DFT results

We ran r2SCAN shifted to the HSE06 gap on Ac1 Al3 Ca1 O7 in P21, #4 and found that its refractive index at long wavelengths is 1.72, its electronic permittivity is 2.96, its refractive index at 589 nm is 1.74, its birefringence at long wavelengths is 0.004, its birefringence at 589 nm is 0.005 and its Abbe number is 57.